Computed values

We ran r2SCAN on Rh5Ir2Pt (space group I4/mmm) and found that its occupation n_4d per Rh atom is 8.2, its normalized first moment of the occupied Rh 4d projected density of states about E_F is -3.13 eV, its occupation n_5d per Ir atom is 7.8, its normalized first moment of the occupied Ir 5d projected density of states about E_F is -3.90 eV, its occupation n_5d per Pt atom is 8.8 and its normalized first moment of the occupied Pt 5d projected density of states about E_F is -3.87 eV.
We ran r2SCAN on HfZrSnC (space group P63mc) and found that its real part ε_1 of the complex permittivity for 633 nm light is 3.7 and its imaginary part of the dielectric function at 633 nm is 16.
When LiCu5Br12 (space group C2/m) is calculated with r²SCAN+rVV10, the electron density-of-states effective mass is 7.0 m0, the effective density of states in the conduction band at 300 K is 4.6e+20 cm^-3, the energy offset of the next same-spin conduction band is 0.26 eV, the hole mass is 3.1 m0, the m*_DOS,h is 5.8 m0 and the effective valence band density of states (300 K) is 3.5e+20 cm^-3.
We ran r2SCAN on ScCoRuIn (space group F-43m) and found that its maximum sphere-projected spin moment is 1.39 μ_B.
When TaCrGaC (space group P63mc) is calculated with r2SCAN, the CIELAB lightness is 77, the color coordinate a* is -2, the CIELAB b* is 4 and the colour coordinate C* (CIELAB) is 4.
When TiNbFe4 (space group F-43m) is calculated with r2SCAN, the net magnetic moment μ is 1.21 Bohr magnetons per atom.
When C13H13AgN6O4 (space group P-1) is calculated with r²SCAN+rVV10, the occupation n_4d per Ag atom is 9.9, the Ag 4d-band center vs. VBM (occupied states) is -2.16 eV, the occupation n_2p per C atom is 2.6, the C 2p-band center vs. VBM (occupied states) is -5.47 eV, the occupation n_2p per O atom is 4.4 and the O 2p-band center vs. VBM (occupied states) is -4.06 eV.
We ran r2SCAN on Sc5AgGa2 (space group I4/mcm) and found that its EFG V_zz (Ag) is -3.53 ×10²¹ V/m², its Ag quadrupolar asymmetry parameter η_Q is 0.00, its EFG V_zz (Ga) is 3.93 ×10²¹ V/m², its Ga quadrupolar asymmetry parameter η_Q is 0.80, its magnitude of the Ga quadrupole coupling constant is 16.3 MHz and its max. NQR freq. (Ga) is 8.95 MHz.